Computed values

[transition-state theory on RPBE//r2SCAN+rVV10] silanol-terminated SiO2(101) in the α-cristobalite structure, α_OH = 4.9 OH/nm² (single silanols only), reaction O-H* + SiMe3Cl → O-SiMe3* + HCl (first ligand exchange), 1.63 nm² slab cell (remark: r2SCAN+rVV10 missed its lab check on barriers): log10 of the reaction rate per free site in s⁻¹ from the gas at 1 Torr and 100 °C = -19.3, log10 of the reaction rate per free site in s⁻¹ from the gas at 1 Torr and 200 °C = -15.2, log10 of the reaction rate per free site in s⁻¹ from the gas at 1 Torr and 300 °C = -12.5, log10 of the reaction rate per free site in s⁻¹ from the gas at 1 Torr and 400 °C = -10.6
[transition-state theory on r2SCAN+rVV10] In0.5Ga0.5P(001)-2×2:H, reaction In(CH3)3(g) + H* → In(CH3)2* + CH4(g) (exchange with a surface group; the molecule's C atom bonds to the surface group's H atom, and the rest of the molecule stays on the surface) at a surface P atom, each dimer carrying one hydrogen atom, supercell area 1.28 nm² (remark: not checked against measurements; one random arrangement of the alloy): log10 of the reaction rate per free site in s⁻¹ from the gas at 1 Torr and 400 °C = 1.5, log10 of the reaction rate per free site in s⁻¹ from the gas at 1 Torr and 550 °C = 1.3, log10 of the reaction rate per free site in s⁻¹ from the gas at 1 Torr and 700 °C = 1.2, log10(k/s⁻¹) from the adsorbed state at 400 °C = 6.7, log10(k/s⁻¹) from the adsorbed state at 550 °C = 7.8, log10(k/s⁻¹) from the adsorbed state at 700 °C = 8.5
[transition-state theory on RPBE//r2SCAN+rVV10] amorphous Si2N2O surface bearing 1.7 NH2 groups, 3.4 OH groups and 3.4 NH groups per square nanometer, etch step (*NH)2(*O)SiF + HF(g) → (*NH)2SiF2 + *OH (HF breaking the Si-O back bond), Si center with initial d(Si–F) = 1.59 Å, d(Si–O) = 1.64 Å and d(Si–N) = 1.69, 1.71 Å, breaking the 1.64 Å bond, cell area 1.18 nm² (remark: r2SCAN+rVV10 missed its lab check on barriers; its edge-sharing tetrahedra may be unusually reactive; one patch of a glass that a learned potential made; one site of one small amorphous model; the surface is metastable, as it has a lower form): log10 of the reaction rate per free site in s⁻¹ from the gas phase at 1 Torr and 25 °C = -20.8, log10 of the reaction rate per free site in s⁻¹ from the gas phase at 1 Torr and 250 °C = -10.8, log10 of the reaction rate per free site in s⁻¹ from the gas phase at 1 Torr and 600 °C = -5.4
[transition-state theory on r2SCAN+rVV10] 4H-SiC(0001):H (1 H per top Si), etch step (*C)3SiH + CF3(g) → (*C)3Si• + CHF3(g) (CF3• taking H), periodic slab with a lateral area of 0.98 nm² (remark: this method missed its lab check on barriers; on the hexagonally stacked one of this polytype's two terraces; semilocal DFT tends to lower or remove radicals' barriers): log10 of the reaction rate per free site in s⁻¹ from the gas phase at 1 Torr and 25 °C = 3.5, log10 of the reaction rate per free site in s⁻¹ from the gas phase at 1 Torr and 250 °C = 3.1, log10 of the reaction rate per free site in s⁻¹ from the gas phase at 1 Torr and 600 °C = 3.1, log10(k/s⁻¹) for barrier crossing from the adsorbed state at 25 °C = 11.4, log10(k/s⁻¹) for barrier crossing from the adsorbed state at 250 °C = 11.8
[transition-state theory on RPBE//r2SCAN+rVV10] Si(111) surface with each topmost Si atom bonded to one H atom, etch step (*Si)SiF3 + HCl(g) → *SiH + SiClF3(g) (HCl breaking the last Si-Si back bond), periodic slab with a lateral area of 1.15 nm² (remark: r2SCAN+rVV10 missed its lab check on barriers): log10 of the reaction rate per free site in s⁻¹ from the gas phase at 1 Torr and 25 °C = -30.0, log10 of the reaction rate per free site in s⁻¹ from the gas phase at 1 Torr and 250 °C = -16.1, log10 of the reaction rate per free site in s⁻¹ from the gas phase at 1 Torr and 600 °C = -8.6
[transition-state theory on rev-vdW-DF2//r2SCAN+rVV10] Si0.5Ge0.5(100)-(2×1), with one H on each dimer atom, etch step (*Ge)(*Si)SiF2 + HF(g) → (*Si)SiF3 + *GeH (HF breaking the Si-Ge back bond; once the site has reacted with 1 HF), at a site where one Si atom starts bonded to F at 1.60, F at 1.60, Si at 2.35, Ge at 2.38 Å, 1.22 nm² cell (remark: r2SCAN+rVV10 missed its lab check on barriers; one random arrangement of the alloy): log10 of the reaction rate per free site (s⁻¹) from the gas at 1 Torr and 25 °C = -15.4, log10 of the reaction rate per free site (s⁻¹) from the gas at 1 Torr and 250 °C = -7.5, log10 of the reaction rate per free site (s⁻¹) from the gas at 1 Torr and 600 °C = -3.2, log10(k/s⁻¹) from the adsorbed state at 25 °C = -8.3
[transition-state theory on HSE06-D3(BJ)//r2SCAN+rVV10] Ge(100)-(2×1), with one Br on each dimer atom, etch step (*Ge)2(*GeBr)GeBr + Br2(g) → (*Ge)2GeBr2 + *GeBr2 (Br2 breaking the Ge-Ge dimer bond), 1.28 nm² cell (remark: r2SCAN+rVV10 missed its lab check on barriers; a lower path may exist): log10 of the reaction rate per free site in s⁻¹ from the gas phase at 1 Torr and 25 °C = -4.5, log10 of the reaction rate per free site in s⁻¹ from the gas phase at 1 Torr and 250 °C = -1.7, log10 of the reaction rate per free site in s⁻¹ from the gas phase at 1 Torr and 600 °C = 0.0, log10(k/s⁻¹) for barrier crossing from the adsorbed state at 25 °C = 1.5, log10(k/s⁻¹) for barrier crossing from the adsorbed state at 250 °C = 6.1, log10(k/s⁻¹) for barrier crossing from the adsorbed state at 600 °C = 8.5
[transition-state theory on r2SCAN+rVV10] unmodified anatase TiO2(101), etch step CH3F(g) → CH3 (on 1 O) + F (on 1 Ti) (CH3F breaking its C-F bond), lateral cell area of 1.16 nm² (remark: not checked against measurements): log10 of the reaction rate per free site (s⁻¹) from the gas at 1 Torr and 25 °C = -14.4, log10 of the reaction rate per free site (s⁻¹) from the gas at 1 Torr and 250 °C = -7.6, log10 of the reaction rate per free site (s⁻¹) from the gas at 1 Torr and 600 °C = -3.7, log10(k/s⁻¹) from the adsorbed state at 25 °C = -14.1, log10(k/s⁻¹) from the adsorbed state at 250 °C = -3.0, log10(k/s⁻¹) from the adsorbed state at 600 °C = 3.0
[transition-state theory on ωB97M-V//r2SCAN+rVV10] H-covered AlN(000-1), reaction In(CH3)3(g) + H* → In(CH3)2* + CH4(g) (exchange with a surface group; the molecule's C atom bonds to the surface group's H atom, and the rest of the molecule stays on the surface) at a surface N atom, H on three top atoms in four, 1.00 nm² cell (remark: not checked against measurements): log10 of the reaction rate per free site in s⁻¹ from the gas at 1 Torr and 1100 °C = 1.3, log10 of the reaction rate per free site in s⁻¹ from the gas at 1 Torr and 1350 °C = 1.3, log10 of the reaction rate per free site in s⁻¹ from the gas at 1 Torr and 1600 °C = 1.2, log10(k/s⁻¹) from the adsorbed state at 1100 °C = 8.5, log10(k/s⁻¹) from the adsorbed state at 1350 °C = 9.4, log10(k/s⁻¹) from the adsorbed state at 1600 °C = 10.0
[transition-state theory on rev-vdW-DF2//r2SCAN+rVV10] fluorinated monoclinic HfO2(-111), with 18.3 F per nm², ligand transfer F* + SOCl2 → Cl* + SOFCl, which hands Cl to a top Hf atom (originally bonded to 5 F and 3 O), 1.31 nm² cell (remark: r2SCAN+rVV10 missed its lab check on barriers; a higher saddle may lie on the way; other bonds change too; the barrier may be largely the molecule's release from another site; the products lie above the transition state; the starting site has a lower form; the surface is metastable, as it has a lower form): log10 of the reaction rate per free site (s⁻¹) from the gas at 1 Torr and 150 °C = -2.9, log10 of the reaction rate per free site (s⁻¹) from the gas at 1 Torr and 250 °C = -2.2, log10 of the reaction rate per free site (s⁻¹) from the gas at 1 Torr and 350 °C = -1.7, log10(k/s⁻¹) from the adsorbed state at 150 °C = 4.6, log10(k/s⁻¹) from the adsorbed state at 250 °C = 6.2, log10(k/s⁻¹) from the adsorbed state at 350 °C = 7.3
[transition-state theory on ωB97M-V//r2SCAN+rVV10] H-covered Ge(001)-2×1, reaction SiCl2(g) + H* → SiHCl2* (insertion in a surface bond) at a surface Sn atom next to Ge, 2.56 nm² cell (remark: not checked against measurements): log10 of the reaction rate per free site in s⁻¹ from the gas at 1 Torr and 300 °C = 0.5, log10 of the reaction rate per free site in s⁻¹ from the gas at 1 Torr and 400 °C = 0.7, log10 of the reaction rate per free site in s⁻¹ from the gas at 1 Torr and 500 °C = 0.8, log10(k/s⁻¹) from the adsorbed state at 300 °C = 7.0, log10(k/s⁻¹) from the adsorbed state at 400 °C = 7.9, log10(k/s⁻¹) from the adsorbed state at 500 °C = 8.5
[transition-state theory on rev-vdW-DF2//r2SCAN+rVV10] clean GaAs(110) surface, reaction AsH3(g) → AsH2* + H* (dissociative adsorption; AsH2 goes to the Ga atom and H to the As atom) at two top atoms that surface each other across a trough (bare Ga and bare As), 1.35 nm² slab cell (remark: r2SCAN+rVV10 missed its lab check on barriers): log10 of the reaction rate per free site in s⁻¹ from the gas at 1 Torr and 400 °C = 2.8, log10 of the reaction rate per free site in s⁻¹ from the gas at 1 Torr and 550 °C = 2.7, log10 of the reaction rate per free site in s⁻¹ from the gas at 1 Torr and 700 °C = 2.7, log10(k/s⁻¹) from the adsorbed state at 400 °C = 9.7, log10(k/s⁻¹) from the adsorbed state at 550 °C = 10.2, log10(k/s⁻¹) from the adsorbed state at 700 °C = 10.5
[transition-state theory on RPBE//r2SCAN+rVV10] bare wurtzite ZnO(10-10), ligand transfer O* + SO2Cl2 → O-SO2Cl* + Cl*, which hands Cl to a top Zn atom (originally bonded to 3 O), 1.34 nm² cell (remark: not checked against measurements): log10 of the reaction rate per free site (s⁻¹) from the gas at 1 Torr and 150 °C = -9.1, log10 of the reaction rate per free site (s⁻¹) from the gas at 1 Torr and 250 °C = -7.2, log10 of the reaction rate per free site (s⁻¹) from the gas at 1 Torr and 350 °C = -5.9
[transition-state theory on RPBE//r2SCAN+rVV10] amorphous Al2O3 with 7.2 F/nm², ligand transfer F* + SiCl2(CH3)2 → Cl* + SiFCl(CH3)2, which hands Cl to a top Al atom (originally bonded to 2 O and 2 F), lateral cell area of 1.11 nm² (remark: r2SCAN+rVV10 missed its lab check on barriers; one patch of a glass that a learned potential made; the barrier may be largely the molecule's release from another site; the surface is metastable, as it has a lower form): log10 of the reaction rate per free site (s⁻¹) from the gas at 1 Torr and 150 °C = -11.1, log10 of the reaction rate per free site (s⁻¹) from the gas at 1 Torr and 250 °C = -9.0, log10 of the reaction rate per free site (s⁻¹) from the gas at 1 Torr and 350 °C = -7.6
[transition-state theory on RPBE//r2SCAN+rVV10] clean InP(110), etch step NF3(g) → F (on 1 In) + NF2 (on 1 P) (NF3 breaking its N-F bond), lateral cell area of 1.47 nm² (remark: not checked against measurements): log10 of the reaction rate per free site (s⁻¹) from the gas at 1 Torr and 25 °C = -4.4, log10 of the reaction rate per free site (s⁻¹) from the gas at 1 Torr and 250 °C = -1.5, log10 of the reaction rate per free site (s⁻¹) from the gas at 1 Torr and 600 °C = 0.3
[transition-state theory on HSE06-D3(BJ)//r2SCAN+rVV10] NH2/NH-terminated β-Si3N4(0001) (6.0 NH2/nm², 6.0 NH/nm²), etch step (*N)2GeF2 + H2O(g) → (*N)GeF2(OH) + *NH (H2O breaking the Ge-N back bond; once the site has reacted with 1 HF; Ge in place of the reacting Si atom; the site also has a dative bond to *NH2), periodic slab with a lateral area of 1.50 nm² (remark: r2SCAN+rVV10 missed its lab check on barriers; a higher saddle may lie on the way): log10 of the reaction rate per free site in s⁻¹ from the gas phase at 1 Torr and 25 °C = -10.1, log10 of the reaction rate per free site in s⁻¹ from the gas phase at 1 Torr and 250 °C = -5.2, log10 of the reaction rate per free site in s⁻¹ from the gas phase at 1 Torr and 600 °C = -2.4, log10(k/s⁻¹) for barrier crossing from the adsorbed state at 25 °C = -8.7, log10(k/s⁻¹) for barrier crossing from the adsorbed state at 250 °C = 0.3, log10(k/s⁻¹) for barrier crossing from the adsorbed state at 600 °C = 5.1
[transition-state theory on rev-vdW-DF2//r2SCAN+rVV10] clean Si(001)-2x1, one subsurface Ga just under the site, reaction AsH3(g) → AsH2* + H* (dissociative adsorption) at the two atoms of one dimer (bare Si and bare Si), 2.36 nm² slab cell (remark: r2SCAN+rVV10 missed its lab check on barriers): log10 of the reaction rate per free site in s⁻¹ from the gas at 1 Torr and 400 °C = 3.9, log10 of the reaction rate per free site in s⁻¹ from the gas at 1 Torr and 600 °C = 3.6, log10 of the reaction rate per free site in s⁻¹ from the gas at 1 Torr and 800 °C = 3.5, log10 of the reaction rate per free site in s⁻¹ from the gas at 1 Torr and 1000 °C = 3.4
[transition-state theory on RPBE//r2SCAN+rVV10] otherwise unpassivated GaN(11-20) surface, reaction H2(g) + C2H5* → H* + C2H6(g) (exchange with a surface group; the molecule's H atom bonds to the surface group's C atom, and the rest of the molecule stays on the surface) at a surface Ga atom, co-adsorbed H on an adjacent N, slab supercell with 1.14 nm² surface area per side (remark: not checked against measurements): log10 of the reaction rate per free site in s⁻¹ from the gas at 1 Torr and 700 °C = -4.9, log10 of the reaction rate per free site in s⁻¹ from the gas at 1 Torr and 900 °C = -3.4, log10 of the reaction rate per free site in s⁻¹ from the gas at 1 Torr and 1100 °C = -2.3
[transition-state theory on rev-vdW-DF2//r2SCAN+rVV10] diamond (111) (H-terminated apart from the reacting site), reaction C2H2(g) → C2H2* (addition to dangling bonds; one C atom bonds to the bare site) at a bare C atom, co-adsorbed H on an adjacent C, slab supercell with 0.88 nm² surface area per side (remark: r2SCAN+rVV10 missed its lab check on barriers): log10 of the reaction rate per free site in s⁻¹ from the gas at 1 Torr and 700 °C = 3.0, log10 of the reaction rate per free site in s⁻¹ from the gas at 1 Torr and 900 °C = 3.1, log10 of the reaction rate per free site in s⁻¹ from the gas at 1 Torr and 1100 °C = 3.2